| Formula | Space group | System | Method | Result |
|---|---|---|---|---|
| beta-Ti3Au | Pm-3n, #223 | iridium incorporated on the gold sublattice (IrAu), site fraction 1/8 | DFT-LDA | DOS within ~0.4 eV of EF 1.170 states/eV per atom |
| SrCu3O4 | Cmmm, #65 | indium incorporated on the copper sublattice (InCu) (site 1 of 2), site fraction 1/12 | DFT (r2SCAN) | DOS within ~0.4 eV of EF 0.119 states/eV per atom; spin polarization near EF -35.55 %; maximum local spin moment 0.559 μB |
| Zr8Cr3Pt | C222, #21 | - | DFT (r2SCAN) | DOS within ~0.4 eV of EF 1.236 states/eV per atom; spin polarization near EF -4.82 %; maximum local spin moment 2.593 μB |
| TaCuGe2 | P4/nmm, #129 | neutral germanium-on-copper antisite (GeCu), 32-atom supercell | SG4 | DOS within ~0.4 eV of EF 0.357 states/eV per atom |
| Co2PtTe4 | Fd-3m, #227 | neutral platinum vacancy (VPt), 28-atom supercell | OFR2 | DOS within ~0.4 eV of EF 0.470 states/eV per atom |
| MnNiN2 | I-42d, #122 | iron incorporated on the nickel sublattice (FeNi), site fraction 1/8 | DFT (r2SCAN) | DOS within ~0.4 eV of EF 0.665 states/eV per atom |
| Cu2C3S3 | P-1, #2 | antimony incorporated on the carbon sublattice (SbC) (site 1 of 3), site fraction 1/12 | hybrid DFT (HSE06) | DOS within ~0.4 eV of EF 0.184 states/eV per atom |
| Ti2Pt2SSe7 | P3m1 | Sb substituting for Se (site 6 of 7), 1 in 21 | MS-B86bl | DOS within ~0.4 eV of EF 0.296 states/eV per atom |
| Mg2Sc2Ag3Zn | P-4m2, #115 | cadmium incorporated on the magnesium sublattice (CdMg), Cd doping level: 12.5% | r2SCAN+D3(BJ) | DOS within ~0.4 eV of EF 0.530 states/eV per atom |
| Ti4CuAl5 | P3m1, #156 | - | hybrid DFT (HSE06) | DOS within ~0.4 eV of EF 0.480 states/eV per atom |
| ZrRuNiIn | F-43m, #216 | scandium incorporated on the zirconium sublattice (ScZr), site fraction 1/8 | DFT (PBEsol) | DOS within ~0.4 eV of EF 0.638 states/eV per atom |
| Ba2YHfO6 | Fm-3m | V substituting for Hf, 1 in 4 | DFT (r2SCAN) | DOS within ~0.4 eV of EF 0.586 states/eV per atom; spin polarization near EF -41.21 %; net magnetic moment of the simulation cell (spin only) 2.985 μB; maximum local spin moment 0.172 μB |
| ZrPd14Bi | P4/mmm, #123 | neutral palladium vacancy (VPd) (site 4 of 5), 32-atom supercell | r2SCAN+D3(BJ)+SOC | DOS within ~0.4 eV of EF 0.921 states/eV per atom |
| NbAuAl2 | P4/mmm, #123 | neutral aluminum-on-niobium antisite (AlNb), 32-atom supercell | r2SCAN+SOC | DOS within ~0.4 eV of EF 0.392 states/eV per atom |
| Sr2CaAg2 | P4/mbm | neutral Ag interstitial, 30-atom cell | HISS | DOS within ~0.4 eV of EF 0.547 states/eV per atom |
| Mg9InSn2 | P4/mmm, #123 | lead incorporated on the indium sublattice (PbIn), site fraction 1/4 | DFT-LDA | DOS within ~0.4 eV of EF 0.394 states/eV per atom |